Simulation summary

crystal	symmetry	functional	result
TiTaGe	Pmmn	DFT (PBEsol)	density 10.03 g/cm^3; mean nearest-neighbour distance 2.623 Å; unit cell dimension a 3.458 Å; lattice constant b 4.053 Å; c 7.126 Å; average Ta-site bond length (10 nearest neighbors) 2.764 Å
rubidium potassium cadmium oxide RbKCdO$_2$	I4mm, #107	DFT (r2SCAN)	average volume per atom 22.9 A^3/atom